Calculated properties

Compound  Case  Functional  Remark  Highest zone-center phonon [cm⁻¹]
CuPt-ordered In2PAs  uniaxially strained by +1% along [0001], zero transverse strain  DFT-PBEsol  without LO-TO splitting  295